At the DFT (r2SCAN) level, HfNb4BC4 in R-3m, rhombohedral shows a formation energy of -0.73 eV per atom.

At the r²SCAN fit to orders, Monte Carlo level, MnCr3O6 in Ibca, orthorhombic (transition: Curie) shows a Curie temperature by the fit to orders of 148 K.

At the r²SCANh level, Cs2GeIF5 in P-6, hexagonal shows a calculated least direct gap of 4.12 eV, a density of 3.73 g/cm³ and an energy above competing phases of 70 meV/atom.

At the r²SCAN+U level, NaTl2MoF6 in Fm-3m, cubic (remark: the magnetic order is undecided) shows a magnetisation of 0.22 T and a lead of parallel spins over the best other order of 0.0 meV per magnetic atom.

At the DFT (r2SCAN) level, LaAsBr6 in P3, trigonal shows a magnetic moment of 0.00 μB per atom.

According to DFT (PBE), Li5AlSi in R3m, rhombohedral has a volume of 15.4 Å³ per atom.

According to r²SCAN+rVV10, ZrTi2N3I3 in Pmmn has a volume of 22.1 Å³ per atom.

In the lab, LiOH (P4/nmm) shows a density of 1430 kg/m³ and a cohesive energy of 1111.1 kJ/mol (298.15 K, atomisation enthalpy at 298 K). At the r²SCAN+rVV10 level, LiOH in Imm2 shows a density of 1.88 g/cm³ and a cohesive energy of 3.83 eV/atom.

According to r²SCAN+U, cobalt ludwigite (Co3O2(BO3)) has a formation energy of -1.66 eV per atom.

At the DFT (r2SCAN) level, La3MgC in Pm-3m shows a density of 5.04 g/cm³, an energy above competing phases of 53 meV/atom, a cohesive energy of 4.35 eV/atom and a states at Fermi level of 1.33 per eV per atom.

At the r²SCAN+U level, Mn2V5O8 in C2/m, monoclinic shows a volume of 10.9 Å³ per atom.

According to DFT (PBE), HfFeSb in Pnma, orthorhombic has a density of 10.95 g/cm³, an energy above competing phases of 50 meV/atom, a cohesive energy of 5.00 eV/atom and a states at Fermi level of 0.66 per eV per atom.